Calculated properties

Compound	System	Functional	Remark	¹⁷O quadrupolar coupling constant C_Q [MHz]
amorphous InGaZnO<sub>4</sub> quenched at 270 K/ps	O atom (bonded to 2 In and 2 Zn at 2.06 to 2.21 Å), sample 6, generated by quenching, no defect introduced	LAK on r²SCAN geometries	such values missed their lab check; a learned potential made the glass	4.29